First-principles data

Q: What does HSE06 (partly with r2SCAN force constants) + T-matrix give for a Mo atom occupying a B lattice site in cubic boron arsenide in F-43m, no. 216 (charge -1) (remark: not checked against measurements; from a small supercell, whose images affect the defect strongly)?
A: The lowest resonant phonon-scattering frequency (sharp or broad, from the scattering phase shifts) is 3.1 THz.

Q: What does RPBE//r2SCAN+rVV10 give for the ligand transfer O* + GeF4 → O-GeF3* + F*, which hands F to a top Si atom (originally bonded to 4 O) on amorphous SiO<sub>2</sub> containing 1.4 free OH per nm² (1.45 nm² cell) (remark: not checked against measurements; a higher saddle may lie on the way; one patch of a glass that a learned potential made; the saddle covers only a later part of the step; the saddle covers only part of the step; the site is in a strained three-membered ring; the surface is metastable, as it has a lower form)?
A: The reverse barrier is 2.09 eV.

Q: What does rev-vdW-DF2 give for the F/Pd(111) penetration TS (the most weakly bound atom of an adsorbed layer of 10.1 F atoms/nm² (6 per cell), with the others left on the surface, between its most stable site on the surface and that up to 2.15 Å deep) (remark: the saddle leads to a state with a displaced host atom)?
A: The largest displacement of a host atom (in the cell, from all its F atoms together) is 1.54 Å and the strain energy of the host lattice (in the cell, from all its F atoms together) is 2.09 eV.

Q: What does harmonic transition-state theory on r2SCAN+rVV10//rev-vdW-DF2 give for the reaction (EtCp)* → cyclo[C(CH2CH2)CHCHCHCH]* + H* on Al/Ru-terminated RuAl(110) (remark: the same calculation in rev-vdW-DF2 missed its lab check on barriers; the slab's lower magnetic state isn't used)?
A: The log10 of the forward rate constant in s⁻¹ (200 °C) is 8.7, the log10 of the forward rate constant in s⁻¹ (300 °C) is 9.4, the log10 of the forward rate constant in s⁻¹ (400 °C) is 9.8 and the log10 of the backward rate constant in s⁻¹ (300 °C, per site at unit coverages) is 5.2.